formula & system & functional & remark & NQCC C_Q for ¹⁷O [MHz] \\
\hline
underdense amorphous InGaZnO$_4$ of density 4.75 g/cm³ & O atom (bonded to 1 Ga and 2 Zn; to 2 Ga and 2 Zn without the defect; 2.74 Å from the defect) at an O vacancy holding two H (charge +2; as one H on metal and a hydroxyl; the missing O was bonded to 1 In, 1 Ga and 1 Zn; nearest metals Ga at 1.8 Å, In at 2.1 Å, Zn at 2.6 Å, Ga at 3.1 Å and Zn at 3.8 Å) & LAK on r²SCAN geometries & such values missed their lab check; a learned potential made the glass & 3.70 \\